DFT results

Al4NPAs2 (Cm), +1.5% biaxial strain in the (001) plane
functional: r²SCAN
energy relative to the unstrained structure: 4.002 meV/atom
average in-plane stress (σxx + σyy)/2 (tensile > 0): 2.318 GPa

boron nitride (BN), isolated sheet
functional: HSEsol
electron affinity (EA): 0.92 eV

MgLi₅P (P4/mmm)
functional: GGA-PBE
calculated band gap: 0.00 eV

CaMgAsBr (Pmm2)
functional: GGA-PBE
calculated band gap: 1.01 eV